Computed values

At the PET-OMat-S (machine-learned potential) level, Ba1 C2 Cl2 N2 Pb1 S2 (space group Pm) (remark: doubtful: it includes the strain energy of another functional's geometry) shows an enthalpy of mixing ΔH_mix from the P21/m end members BaNCSCl and PbNCSCl of 8.358 meV atom⁻¹.